Computed values

According to r²SCAN+rVV10, Se3 Sr1 Zr1 (Pnma, No. 62) has a shear modulus of 29.5 GPa, a Young's modulus of 74.6 GPa, a Poisson ratio of 0.26, a density of 5.36 g/cm³, a hydrostatic bulk modulus of 51.7 GPa and a universal anisotropy index of 0.69.
According to r2SCAN, Mo1 N2 Ti1 (Pmmn, No. 59) has a shear modulus of 216 GPa, a Young's modulus of 532 GPa, a Poisson ratio of 0.23, a density of 7.39 g/cm³, a hydrostatic bulk modulus of 331 GPa and a universal anisotropy index of 0.05.
At the r2SCAN level, Al6 Fe6 Zr1 (Immm, No. 71) shows a shear modulus of 96.8 GPa, a Young's modulus of 231 GPa, a Poisson ratio of 0.19, a density of 5.48 g/cm³, a hydrostatic bulk modulus of 126 GPa and a universal anisotropy index of 0.64.
At the r2SCAN level, Sm2CoGe2 (C2/m) shows a shear modulus of 53.7 GPa, a Young's modulus of 132 GPa, a Poisson ratio of 0.23, a density of 8.00 g/cm³, a hydrostatic bulk modulus of 81.6 GPa and a universal anisotropy index of 0.30.